[HSE06+D3(BJ)] Hf3NbS8 (P-3m1): electronic density of states near the Fermi level (within about 0.4 eV) = 0.160 states/eV per atom